Calculated properties

PBE+D3(BJ) gives AlB7N8 (Imm2) a cell parameter a of 2.577 Å, a cell parameter along the b axis of 25.98 Å, a unit-cell edge length c of 4.532 Å, a ρ of 2.350 g cm⁻³ and a mean nearest-neighbour (NN) spacing of 1.477 Å.

rev-vdW-DF2 predicts that MnVNP (Cc) (-0.8% biaxial strain in the (001) plane) has a calculated E_gap of 0.0 eV.

r2SCAN meta-GGA gives Sc7AlN8 (C2/m) a hole eff. mass (directional harmonic avg.) of 0.382 mₑ.

revPBE predicts that Ca2TiMnO6 (P4/mmm) (at 8 GPa) (remark: not the ground state; doubtful) has a DOS within ~0.2 eV of E_F of 0.047 states/eV per atom and a spin polarisation of the electronic states near the Fermi level of 98.69 %.